{"formula": "polar dissociation of an isolated SnH3(NCO) molecule to SnH3⁺ and NCO⁻ by electron impact", "xc": "PBE0-D3(BJ)//ωB97X-D3(BJ)", "remark": "not checked against measurements", "thermodynamic energy threshold E_thr at 0 K [eV]": 8.05}
{"formula": "gas-phase dissociative ionization e⁻ + GaH3(OMe2) → GaH3 + Me2O⁺ + 2 e⁻", "xc": "r2SCAN-D4//ωB97X-D3(BJ)", "remark": "not checked against measurements", "thermodynamic energy threshold E_thr at 0 K [eV]": 10.15}
{"formula": "dissociative attachment process e + SiH(NH2)2 → H⁻ + Si(NH2)2 in the gas phase", "xc": "CCSD(T)//ωB97X-D3(BJ)", "remark": "not checked against measurements", "thermodynamic energy threshold E_thr at 0 K [eV]": 0.96}
{"formula": "the gas-phase dissociative electron attachment e⁻ + SnCl2Br → SnCl2⁻ + Br", "xc": "CCSD(T)//ωB97X-D3(BJ)", "remark": "not checked against measurements", "thermodynamic energy threshold E_thr at 0 K [eV]": -0.32}